Calculated properties

Crystal, System, Functional, Remark, Result
amorphous Al2O3 surface with an OH density of 7.2 nm⁻², "reaction [C5H7O2]* + Mo(NtBu)2(NMe2)2 → NMe2* + [C5H7O2]Mo(NtBu)2(NMe2)* (Mo(NtBu)2(NMe2)2 = bis(tert-butylimido)bis(dimethylamido)molybdenum) at a full inhibitor layer of acetylacetone (enol) (bound by Hacac + OH* → C5H7O2* + H2O; 3.6 per nm²), less one molecule per cell,, lateral cell area: 1.11 nm²", rev-vdW-DF2//r2SCAN+rVV10, not checked against measurements; one patch of a glass that a learned potential made; the slab has a lower form, reaction energy (from the separated reactants to the adsorbed products) 0.77 eV
"clean GaN(0001) with N adatoms, strained by +1.5% in its plane", "reaction 2 N (adatoms) → N2(g) (desorption of a group V dimer) at two adatoms in neighbouring hollows (bare N and bare N), not counting the cost of moving one adatom there from the 2×2 pattern, 1.08 nm² cell", r2SCAN+rVV10, not checked against measurements, reaction energy (to the separated products) 0.15 eV
Ru(C2H4)F4* dissociation into RuF4* and C2H4* on Ru(0001), -, RPBE//rev-vdW-DF2, this method puts whole depositions too far uphill, reaction energy (each species adsorbed separately) 0.11 eV
CH3NH2* → CH2NH2* + H* on Co(0001), -, RPBE//rev-vdW-DF2, not checked against measurements, reaction energy (each species adsorbed separately) 0.44 eV
MoO2F2* → MoO2F* + F* on Mo(321), -, RPBE//rev-vdW-DF2, this method puts whole depositions too far uphill, reaction energy (each species adsorbed separately) -0.91 eV
the reaction Rh(CH3C(O)CHC(CH2)O)(C2H4)2* → Rh(C2H4)2* + CH3C(O)CHC(CH2)O* on Rh(111), -, rev-vdW-DF2, this method puts whole depositions too far uphill, reaction energy (each species adsorbed separately) 0.05 eV
bare TiN(100) surface, "reaction AlHMe2 → C2H6Al* + H* (by C-H scission, on the surface's metal atoms; AlHMe2 = hydridodimethylaluminium), lateral cell area: 1.16 nm²", optB88-vdW//r2SCAN+rVV10, not checked against measurements, reaction energy (from the separated reactants to the adsorbed products) -1.16 eV
OCH3-functionalized α-cristobalite SiO2(101) (4.9 groups nm⁻²), "reaction OMe* + aniline → NHPh* + MeOH, lateral cell area: 1.63 nm²", rev-vdW-DF2//r2SCAN+rVV10, not checked against measurements, reaction energy (from the separated reactants to the adsorbed products) -0.04 eV; reaction energy (from the separated reactants to the separated products) 0.28 eV; desorption energy of the gaseous product 0.31 eV
hydrogenated amorphous silicon carbonitride (SiCN:H) with 21% H (modelled as Si46N32C26H28), "reaction Si-H + HF → Si-F + H2 of one molecule with one Si-H bond, at one 1.48 Å bond picked for a low product, with the attacked Si bonded to 1 H and 3 N, and the leaving H to 1 Si", r2SCAN on r2SCAN+rVV10 geometries, the same calculation in r2SCAN+rVV10 missed its lab check on reaction energies; the glass is a bond-switching model; this glass's gap and easiest reactions may be those of defects, "reaction energy (from the free gas and the empty glass, with the by-product removed to the gas, negative if favourable) -1.54 eV"
otherwise clean Si(001)-(2×1) with the first atom dimerised to one As atom, "reaction Cl* + H* → HCl(g) (recombinative desorption) at neighbouring atoms of two dimers in one row (Si-Cl and Si-H), 2.36 nm² slab cell", HSE06-D3(BJ)//r2SCAN+rVV10, not checked against measurements, "reaction energy (to the separated products) 2.95 eV; reaction energy (to the adsorbed products, before desorption) 2.99 eV; desorption energy of the gaseous product -0.05 eV"
AlN(0001) slab in which three of every four top aluminum atoms carry NH2 and the fourth carries NH3, "reaction N-H* + Mo(NMe2)4 → N-Mo(NMe2)3* + HNMe2 (Mo(NMe2)4 = tetrakis(dimethylamido)molybdenum), lateral cell area: 1.00 nm²", r2SCAN+rVV10, not checked against measurements; a structure isn't fully relaxed; its electronic state is in doubt; the polar slab has an unscreened field, reaction energy (from the separated reactants to the adsorbed products) -0.70 eV; desorption energy of the gaseous product 0.41 eV
MoNCl4* dissociation to MoNCl3* and Cl* on the Mo/N termination of β-Mo2N(001), -, RPBE//rev-vdW-DF2, this method puts whole depositions too far uphill, reaction energy (each species adsorbed separately) -0.88 eV